[LAK on r2SCAN geometries] amorphous In-Ga-Zn oxide (In:Ga:Zn = 1:2:1), O atom (bonded to 3 Ga; 2.62 Å from the defect) at interstitial H (charge +1; as a hydroxyl; nearest metals Ga at 2.4 Å, Ga at 2.4 Å, Zn at 2.4 Å, Ga at 2.7 Å and Zn at 2.8 Å) (remark: such values missed their lab check; a learned potential made the glass): oxygen-17 quadrupolar coupling C_Q = 4.15 MHz
[r2SCAN+rVV10] otherwise Cl-covered Si(001)-2×1, reaction Br* + H* → HBr(g) (recombinative desorption) at the two atoms of one dimer (Ge-Br and Ge-H), 2.36 nm² cell (remark: its k-points omit Γ, so the gap may be too wide): energy of the slab's highest occupied state with respect to vacuum prior to reaction = -6.35 eV, E_LUMO of the slab vs. vacuum (before the step) = -4.50 eV, E_HOMO − E_vac of the slab after the reaction step with any gaseous product removed = -6.20 eV